First-principles data

Ti-O hydrolysis step in acidic wet etching of TiO<sub>2</sub> (modeled by the Ti(OH)<sub>3</sub>-OTi(OH)<sub>3</sub> cluster) with aqueous H<sub>3</sub>O⁺, hydrolysis reaction, 3 additional explicit waters, etchant concentration 1 mol/L
functional: PBE0-D3(BJ)/SMD//B3LYP-D4
remark: this method missed its lab check; the change with temperature is unreliable; the metal has fewer neighbors than in many solids, so may react far more easily than its film; the metal may hold too few waters; ωB97M-V's barriers on metals are below measured ones; forms with a further bridge, which can be much lower, were left out
log10 of the pseudo-first-order Eyring rate constant per bond in s⁻¹ at 160 °C and 1 mol/L etchant: 3.7